First-principles data

Si at the grain boundary of a Σ3 (110) twist bicrystal of bcc W, substitutional solute on the W site, 1.17 atoms nm⁻²; DFT-r2SCAN; shortest Si-W distance: 2.65 Å; Bader charge of the Si solute: -0.44 e; expansion normal to the boundary, relative to the clean one: -0.03 Å